{"formula": "FeCoNi intermetallic", "sg": "#107", "case": "+1% biaxial strain in the (100) plane", "xc": "EAM (force field)", "strain energy [meV atom⁻¹]": 1.997, "half-trace of the in-plane stress tensor (compression negative) [GPa]": 2.755}
{"formula": "AuAgZn2", "sg": "Fm-3m", "case": "+0.8% biaxial strain in the (001) plane", "xc": "PBEsol", "remark": "doubtful", "strain energy [meV atom⁻¹]": -1.066}
{"formula": "ordered Ge0.5Si0.5O2", "sg": "#65", "case": "-0.75% biaxial strain in the (001) plane", "xc": "PET-OMat-S (machine-learned potential)", "strain energy [meV atom⁻¹]": 1.220, "half-trace of the in-plane stress tensor (compression negative) [GPa]": -2.992}
{"formula": "Sb2Te3", "sg": "#62", "case": "-2.4% uniaxial strain along [001]", "xc": "PBE+D3(BJ)", "strain energy [meV atom⁻¹]": 2.243, "stress along the uniaxial loading direction (positive for tension) [GPa]": -0.922}
{"formula": "alpha-Si3N4", "case": "-3% biaxial strain in the (0001) plane", "xc": "PBEsol", "remark": "doubtful", "strain energy [meV atom⁻¹]": 29.41}
{"formula": "TaW intermetallic", "sg": "#65", "case": "-2.4% biaxial strain in the (100) plane", "xc": "CHGNet 0.3.0 (machine-learned potential)", "strain energy [meV atom⁻¹]": 10.40, "half-trace of the in-plane stress tensor (compression negative) [GPa]": -4.144}
{"formula": "Ge2Sb2Te5", "sg": "#8", "case": "-3% biaxial strain in the (001) plane, other dimensions held", "xc": "PBEsol", "strain energy [meV atom⁻¹]": 21.07, "half-trace of the in-plane stress tensor (compression negative) [GPa]": -4.036}
{"formula": "WSeTe", "case": "2D sheet, +0.5% biaxial strain in its plane", "xc": "PBEsol", "strain energy [meV atom⁻¹]": 0.565, "avg. in-plane σ_2D (tension > 0) [N/m]": 0.649}